Calculations on H_i near the o-Hf0.5Zr0.5O2(100)/a-SiO2 interface (6.2 Å into orthorhombic Hf0.5Zr0.5O2 from interface 2, bonded to 1 O in charge state +1 and to 1 Hf + 1 Zr in charge state -1) with HSE06 hybrid DFT (remark: one site in one model; a metastable level; the H stays a proton, with its electrons on the stack's own atoms; its depth differs with its charge; this method missed its lab check; includes rebonding) yield a vertical level for charge 0 → +1 above the VBM of orthorhombic Hf0.5Zr0.5O2 of 3.95 eV, an energy gained by relaxing the defect in charge state +1 from the geometry of charge state 0 of 1.35 eV and a configuration coordinate displacement ΔQ for the +1/0 transition of 6.3 amu^½ Å.